First-principles data

## O jump along the O–Si(4+)–O linkage around site 3 (∠Si–O–Si = 123° and 134°) in Si(001)–SiO2 interface model B
PET-MAD (a learned potential) results
energy difference for the hop (final minus initial): -0.321 eV
energy barrier for the hop: 0.453 eV

## S hopping along Si³⁺-O-Si³⁺ at a Si(110)/SiO2 interface, model C (across 24: Si-O-Si 141°) at -0.1% strain
PET-MAD (a learned potential) results
energy difference for the hop (final minus initial): 0.431 eV
energy barrier for the hop: 0.517 eV

## B migration in charge state +1 along O-Si⁴⁺-O at a thick rough Si(001)/SiO2 interface under -2.0% strain (model C, around site 24, Si-O-Si angles 136° and 125°)
PET-MAD (a learned potential) results
energy difference for the hop (final minus initial): -0.344 eV
energy barrier for the hop: 2.50 eV

## Si migration along Si³⁺–O–Si⁴⁺ at the Si(001)/SiO2 interface under +8.0% strain (model A, crossing 28, Si–O–Si angle 167°)
PET-MAD (a learned potential) results
energy difference for the hop (final minus initial): 3.26 eV
energy barrier for the hop: 3.26 eV

## Si⁰ → Si³⁺ → O pathway for C diffusion at the Si(110)–SiO2 interface (model H, entry 38, Si–Si = 2.33 Å, Si–O–Si = 137°)
PET-MAD (a learned potential) results
energy difference for the hop (final minus initial): 4.46 eV
energy barrier for the hop: 4.49 eV